First-principles data

We ran r²SCAN + one-dimensional multiphonon theory with HSE06 coupling on O replacing N adjacent to a N monovacancy in β-Si3N4 (N sites: CN = 3 to Si, d_avg = 1.73 Å, and CN = 3 to Si, d_avg = 1.74 Å, M = 0 μB (q = +2), 1 μB (q = +1), metastable at q = +2) (remark: one charge is never the lowest (negative U); the pair isn't bound at some charges; other routes probably dominate; depends on where the coupling is taken; such values missed their lab check badly, and real capture can be far faster) and found that its direct NMP hole capture cross section, 300 K, charge state +1 is 1.5e-20 cm². We ran r²SCAN-D4//ωB97X-D3(BJ) on the gas-phase reaction Mo(MeCp)(CO)2(NO) + Si(NH2)4 → Mo(NHSi(NH2)3)(CO)2(NO) + MeCpH (second reactant: a molecular model of an amino group; surface modeled: silicon nitride; MeCpH: 1-methylcyclopentadiene) (remark: not checked against measurements; the new group bends back onto the metal, which a surface may not allow) and found that its reaction enthalpy ΔHr (298 K) is 93.9 kJ mol⁻¹. When an unsupported 6-cation-layer ZrO2 (001) slab cleaved from the antipolar Pbca phase (Miller indices on a 10.1 × 5.3 × 5.1 Å lattice, bare, 1 Si dopant(s) on Zr sites per 53 Å², dopants in the first cation plane) is calculated with one-shot HSE06 on r²SCAN+rVV10 orbitals and geometries (remark: not checked against measurements), the Si substitution energy referenced to α-cristobalite (taken up) and monoclinic ZrO2 (given off) is -0.264 eV per Si. When Ce-substituted Pbca ZrO2 (antipolar orthorhombic), Ce/(all cations) = 12.5% (epitaxially strained to the (111) plane of the polar phase at 0% biaxial strain, in its own lowest-energy orientation, single Zr28Ce4O64 SQS) is calculated with r²SCAN+rVV10 (remark: not checked against measurements), the shortest cell edge in the pseudocubic setting is 5.102 Å, the middle pseudocubic lattice parameter is 5.142 Å and the length of the longest pseudocubic cell edge is 5.297 Å. When O replacing N adjacent to H at an interstitial site in zinc-blende BN (charge 0, C3v symmetry, local vibrational mode: the highest of 2, mainly a stretch of B-H) is calculated with RPBE at r²SCAN's lattice, the ν_harm is 2981 cm^-1. We ran ωB97M-V/SMD//B3LYP-D4 with no outer waters and a literature proton hydration energy on [Cu(C2H3N3)2(H2O)3]²⁺(aq) ⇌ [Cu(C2H2N3)(C2H3N3)(H2O)3]⁺(aq) + H⁺(aq) (ligand, in any protonation state: 1,2,4-triazole) (remark: this method missed its lab check; the method's mean absolute error on like measurements is 4.1 log units) and found that its acid ionization constant (pK_a) at 25 °C is 2.4 and its standard Gibbs free energy of reaction at 25 °C is 13.8 kJ mol⁻¹. When the first transition state in the aqueous cleavage of the Ta-O bond of TaO(OH)2-OTaO(OH)2 (a cluster model of Ta2O5) by NH2OH (by its O) (3 further explicit waters, etchant at 1 mol/L, a path on which the metal first binds the new group; at this point: Ta-O forms and H transfer) is calculated with B3LYP-D4/C-PCM, the imag. freq. (abs. value) is 100 cm^-1 and the d(Ta–O) of the forming bond is 3.206 Å. When Mn replacing Al in Al2Pt [Fm-3m] is calculated with RPBE on r²SCAN geometries (remark: not checked against measurements), the solution energy of Mn relative to bulk Mn and bulk Al is 1.14 eV. We ran r²SCAN+rVV10 on the etch step (*Ge)3GeBr + Br2(g) → (*Ge)2GeBr2 + *GeBr (Br2 breaking the Ge-Ge back bond) on Ge(111) with one H bonded to every outermost Ge atom (surface area of 1.25 nm² per cell) (remark: not checked against measurements; a ligand bridges two atoms, which the equation doesn't show; other bonds change too) and found that its ΔE_rxn (separated reactants → product) is 0.24 eV. We ran DFT (r2SCAN) on an O monovacancy in θ-Al2O3 [C2/m] (oxygen site having 3 aluminum neighbours, mean distance 1.79 Å, excess of spin-up over spin-down worth 1 μB at charge +1 and 0 μB at charge 0, charge +1 relaxed to a metastable form) (remark: one charge is never the lowest (negative U); from an extrapolated curve; such barriers missed their lab check, and real ones can be far lower) and found that its classical barrier to hole trapping by the defect in charge state 0, from configuration-coordinate curves is 0.04 eV. We ran DFT (r2SCAN) on Rh on C's site in ZrC [Fm-3m] and found that its q_Bader(Rh) is -1.48 e, its local magnetic moment on Rh is 0 μB, its Ω_rel is 14.1 Å3 and its d_min(Rh-Zr) is 2.52 Å. When one H atom captured in an O vacancy in a-InSiZnO_x (In:Si:Zn = 3:1:2) is calculated with DFT (r2SCAN) (remark: a learned potential made the glass; not checked against measurements; leaves out levels buried in the valence band; some of its traps are shallow in r2SCAN, and may ionise in a larger cell), the std. dev. over sites of the occupied defect KS level, charge -1 is 0.26 eV. We ran r²SCAN+rVV10 on the reaction Ga(CH3)2* → GaCH3* + CH3* (decomposition of an adsorbed fragment; the group's CH3 moves to a surface Si atom that is three or more bonds from its site, and its Ga atom bonds to a surface Si atom that is two bonds from its site) at the two atoms of one dimer (Si-Ga(CH3)2 and Si-CH3) on otherwise clean Si(001)-(2×1) surface (A = 2.36 nm² per surface cell) (remark: the reference surface relaxed to a lower form) and found that its lower bound on ν‡ (imaginary mode, absolute value) is 179 cm^-1. We ran r²SCAN on HSE06 geometries on Be on Al's site next to Ca on Al's site in wurtzite AlN [P63mc] (charge -1, spin 1/2, about C1 symmetry, nucleus: N with 1 Be at 1.79 Å, 2 Al at 1.90 to 1.92 Å and 1 Ca at 2.21 Å, with the most spin) and found that its ¹⁴N nuclear quadrupole coupling constant is 4.71 MHz and its atomic spin population (Voronoi partitioning) is 0.716 electrons. We ran ωB97M-V//r²SCAN+rVV10 on the reaction O-AlMe(OiPr)* + OH → O-Al(OH)(OiPr)* + Me (ligand's substitution by a radical; following O-H* + AlMe2(OiPr) → O-AlMe(OiPr)* + CH4; the grafted Al is bonded to one O and one OH of the surface) on α-cristobalite SiO2(101) with 4.9 single Si-OH groups per nm² (A = 1.63 nm² per surface cell) (remark: not checked against measurements; a barrierless path may exist; the saddle may be that of another motion) and found that its ΔE‡ measured from the infinitely separated reactants is -1.29 eV and its reverse activation barrier measured from the adsorbed final state is 0.94 eV. When (0001)-oriented wurtzite-type Al0.86B0.14N between Ti(0001) electrodes at zero bias (single-domain film of 8 cation layers, zigzag-chain ordering of the minority cation, hcp Ti coherently strained to the film) is calculated with TASK on r²SCAN+rVV10 geometries (remark: the same calculation in r2SCAN+rVV10 missed its lab check; an electrode reconstructed; an interface reacted; includes any change in the interface's bonding), the electron barrier change ΔΦn upon polarization switching (away from the electrode minus toward it) is 0.04 eV. When the reaction Hf(N(CH3)2)3Cp(NH)* → Hf(N(CH3)2)2Cp(NH)* + N(CH3)2* on Hf/N-terminated HfN(100) is calculated with harmonic transition-state theory on r²SCAN+rVV10//rev-vdW-DF2 (remark: the same calculation in rev-vdW-DF2 missed its lab check on barriers), the log10 of the rate constant of the forward reaction in s⁻¹ at 200 °C is 7.9, the log10 of the rate constant of the forward reaction in s⁻¹ at 300 °C is 8.8, the log10 of the rate constant of the forward reaction in s⁻¹ at 400 °C is 9.5 and the common logarithm of the rate constant of the back reaction in s⁻¹ per site, at 300 °C and unit coverages is 3.6. When the reaction NH3(g) + Cl* → NH2* + HCl(g) (exchange with a surface group; the molecule's H atom bonds to the surface group's Cl atom, and the rest of the molecule stays on the surface) at a surface In atom on otherwise H-covered InN(0001) (H on three top atoms in four, a neighbouring In bears H, 1.30 nm² cell) is calculated with HSE06-D3(BJ)//r²SCAN+rVV10 (remark: not checked against measurements; a lower path may exist; no saddle was found), the activation energy from the adsorbed state is 2.69 eV. When one H atom on free-standing graphene with a Stone-Wales defect is calculated with r²SCAN+rVV10 (remark: barely checked against measurements), the energy required to remove the atom from its most stable site to the free-atom state is 1.86 eV, the ΔE relative to ½ H2, deepest site is 0.47 eV and the ΔE_trap at the deepest site (relative to a pristine-sheet adatom, negative if trapped) is -1.01 eV. We ran DFT (r2SCAN) on a Ga atom (bonded to 4 O at 1.82 to 1.86 Å) (the lower in coupling of 2 such) in amorphous multicomponent oxide with In, Ga and Zn cations in a mole ratio of 1:3:6 (non-defective cell, melt-quench realization 7) (remark: such values missed their lab check; a learned potential made the glass) and found that its C_Q (e²qQ/h) of ⁷¹Ga is 10.8 MHz and its asymmetry parameter of the nuclear quadrupole interaction is 0.67. When perovskite SrTiO3:Ba,Zr (6 Ba_Sr + 6 Zr_Ti per 8 f.u.) (single SQS realization, lattice and atoms fully relaxed at zero pressure, Cm, axes apc ≤ bpc ≤ cpc) is calculated with DFT (PBEsol) (remark: not checked against measurements), the unit cell parameter a is 4.106 Å, the b is 4.106 Å, the unit-cell dimension c is 4.129 Å, the volume per f.u. is 69.62 Å3, the mean interoctahedral B–X–B bond angle is 168.1 ° and the largest deviation of α, β or γ from 90° is 0.1 °. When the reaction As-Se + HF → As-F + H-Se of one molecule with one As-Se bond in amorphous As2Se3 (at one 2.41 Å bond picked as typical, with the attacked As bonded to 3 Se, and the leaving Se to 2 As at an angle of 94° to the bond) is calculated with transition-state theory on r²SCAN+rVV10 (remark: not checked against measurements; a learned potential made the glass; may be several orders of magnitude too high; the highest of 2 saddles; no tunnelling or back reaction), the log10 rate coefficient (s⁻¹, molecule already at the bond, 25 °C) is -10.2 and the base-10 logarithm of the per-bond reaction rate in s⁻¹ under equilibrium with the gas phase (p = 1 bar, T = 25 °C) is -10.4. We ran DFT (LDA) on polar orthorhombic (Pca21) Hf0.5Zr0.5O2 with Ge on 3.12% of the cation sites and Ce on 3.12% of the cation sites (stress-free, one quasi-random Hf15Zr15GeCeO64 cell, uniform polarization reversal with oxygen crossing the cation planes, through Pbcm) (remark: the same calculation in r2SCAN+rVV10 missed its lab check; real films switch at far lower fields) and found that its homogeneous-switching coercive field from the path's steepest slope, forward is 15.4 MV/cm and its ideal coercive field from the steepest point of the switching energy profile, backward is 16.1 MV/cm. We ran DFT (r2SCAN) on Al replacing Hf adjacent to Ga replacing Hf in ordered Hf0.5Zr0.5O2 [Pc] (-2 charge state, polar o-phase, Hf and Zr ordered on alternate (001) planes) (remark: such values missed their lab check) and found that its initial-state shift in O 1s core-electron binding energy (ΔCEBE) from its perfect-crystal value, for a single atom 1.0 Å from the defect center is -0.46 eV, its initial-state shift in O 1s core-electron binding energy (ΔCEBE) from its perfect-crystal value, for a single atom 1.7 Å from the defect center is -1.13 eV, its initial-state ΔEB(O 1s), defective minus perfect crystal, for a single atom 2.4 Å from the defect centre (lower signed value of 2 site types there) is -0.53 eV, its initial-state O 1s core-level binding energy shift relative to the pristine crystal for an atom 2.4 Å from the defect center (higher value of 2 inequivalent site types at that distance) is -0.36 eV, its initial-state shift in O 1s core-electron binding energy (ΔCEBE) from its perfect-crystal value, for a single atom 2.8 Å from the defect center is -0.45 eV and its initial-state ΔBE(O 1s) w.r.t. perfect crystal (one atom at r = 2.9 Å from defect center, 3rd highest value of 3 site types at this r) is -0.53 eV. When Mg replacing Ti adjacent to H at an interstitial site in rutile (TiO2) (charge 0, spin 1/2, about C1 symmetry, nucleus: Mg with 6 O at 2.02 to 2.09 Å, part of the defect, 2.09 Å from the atom with the most spin) is calculated with PBEsol on HSE06 geometries (remark: this charge is never the stable one), the ²⁵Mg nuclear quadrupole coupling constant is 2.09 MHz and the atomic spin population (Voronoi partitioning) is -0.002 electrons. When hydrogen at an interstitial site near the junction of orthorhombic-phase Hf0.5Zr0.5O2(100) and amorphous Al2O3 (site in a-Al2O3 at 0.1 Å from interface no. 1, bound to 1 O in the +1 state and to 2 Al in the -1 state) is calculated with HISS (remark: one site in one model; the H stays a proton, with its electrons on the stack's own atoms; its depth differs with its charge; the same calculation in HSE06 missed its lab check), the effective U for charge state 0 is -2.21 eV. We ran PBEsol ΔSCF on r²SCAN+rVV10 geometries on a surface Ta atom (bonded to 10 Ta, and to O of the adsorbate; 0.1 Å above the adsorbate-free surface's top heavy atom; one of 4 alike) beside reacted O2 (split into 2 × O (on Ta)) on clean Ta(110) surface (at a coverage of 0.81/nm²) (remark: other products may be lower) and found that its Ta 4f7/2 binding energy (referenced to the Fermi level, calibrated to one measured line) is 22.27 eV and its XPS chemical shift of Ta 4f7/2 from the substrate component is 0.71 eV. When Si replacing Y in cubic Y2O3 (yttrium site having 6 oxygen neighbours, mean distance 2.28 Å, excess of spin-up over spin-down worth 1 μB at charge 0 and 0 μB at charge -1, charge -1 relaxed to a metastable form) is calculated with DD-r²SCAN (remark: one charge is never the lowest (negative U); a lower electronic state was found; such values missed their lab check), the energy released on relaxing charge state 0 from the equilibrium geometry of charge state -1 to its own is 0.97 eV, the mean number of phonons emitted (Huang–Rhys factor) on relaxing in charge state 0 from the charge -1 geometry is 27, the energy of the effective phonon mode at charge 0, 1D configuration coordinate for the 0/-1 transition is 30 meV, the energy released on relaxing charge state -1 from the equilibrium geometry of charge state 0 to its own is 0.80 eV, the mean number of phonons emitted (Huang–Rhys factor) on relaxing in charge state -1 from the charge 0 geometry is 21 and the energy of the effective phonon mode at charge -1, 1D configuration coordinate for the 0/-1 transition is 29 meV. We ran ωB97M-V/SMD//B3LYP-D4 with 12 explicit outer waters on [Ga(C3H4N2)3(H2O)3]3+ (solvent: water) (octahedral, singlet, ligand bound by 3 ring N, protonated at ring N ×3; ligand, in any protonation state: imidazole) and found that its total charge on the outer waters from IAO population analysis is 0.68 e. We ran DFT (r2SCAN) on an O atom (bonded to 1 In, 1 Ga and 1 Zn; 3.00 Å from the defect) at an O vacancy holding one H (charge -1; as H on metal; the missing O was bonded to 2 In and 2 Zn; nearest metals In at 1.4 Å, In at 2.3 Å, Zn at 2.4 Å, Zn at 3.1 Å and Zn at 3.1 Å) in amorphous multicomponent oxide with In, Ga and Zn cations in a mole ratio of 2:1:3 (remark: such values missed their lab check; a learned potential made the glass; it may ionize in a larger cell; metals trap two of the electrons, and in HSE06 such forms are almost never as stable as charge +1) and found that its ¹⁷O C_Q is 4.86 MHz and its asymmetry parameter of the nuclear quadrupole interaction is 0.28. We ran ωB97M-V//ωB97X-D3(BJ) on gaseous V(SiCl3)Cl3 and found that its multiplicity of the most stable spin state is 2. When SiH3Cl* dissociation into SiH2Cl* and H* on the Si-terminated (112) surface of tetragonal MoSi2 with 19.4 preadsorbed Mo atoms per nm² (in-plane cell area 1.24 nm²) is calculated with optB88-vdW//rev-vdW-DF2 (remark: the same calculation in rev-vdW-DF2 missed its lab check on clean surfaces' barriers; an adsorbed state may be short-lived; the path may rise further; only an estimate, as no saddle converged), the reverse barrier referenced to the products adsorbed separately is 2.32 eV.